Crystal, Case, Functional, d_min(Co–Co) [Å], Co-Co bond length (max) [Å], Smallest r(Co–C) to the adsorbed species [Å], d_max(Co–C) to the adsorbate [Å]
bare (0001)-oriented cobalt surface, "surface Co atom (bonded to 9 Co, and to 3 C of the adsorbate; 0.3 Å above the adsorbate-free surface's top heavy atom) beside intact adsorbed hexafluorobutadiene, coverage = 1.19/nm2", r2SCAN+rVV10, 2.47, 2.60, 1.97, 2.30